DFT results

compound, system, theory, remark, ΔE(upright or heaped − flat-lying) [eV]
Pd3 cluster adsorbed on monolayer MoSe₂, unreacted with the surface, rev-vdW-DF2, the same calculation in r2SCAN+rVV10 missed its lab check, 1.24